Calculated properties

harmonic transition-state theory on RPBE//rev-vdW-DF2 run on HF* → F* + H* on F-precovered Mo(110) (10.7 F atoms/nm²), in-plane cell area 1.12 nm² (remark: an adsorbed state may be short-lived; the layer has a lower arrangement that the search missed; the layer rearranges into a higher form than its reference, and a lower one may exist) finished: log10 of the forward rate constant in s⁻¹ (200 °C) = 9.5, log10 of the forward rate constant in s⁻¹ (300 °C) = 10.2, log10 of the forward rate constant in s⁻¹ (400 °C) = 10.7
harmonic transition-state theory on RPBE//rev-vdW-DF2 run on reaction Ru(chd)(CO)3* → Ru(cyclo[CH2CHCHCHCHCH])(CO)3* + H* on Ru(0001) precovered with 7.5 H per nm², 1.59 nm² cell, chd: 1,3-cyclohexadiene (remark: may be too fast, as any rise to the separated fragments isn't counted) finished: log10 of the forward rate constant in s⁻¹ (200 °C) = 5.9, log10 of the forward rate constant in s⁻¹ (300 °C) = 7.4, log10 of the forward rate constant in s⁻¹ (400 °C) = 8.5, log10 of the reaction probability per collision from the gas (300 °C, if the layer doesn't block it) = -5.6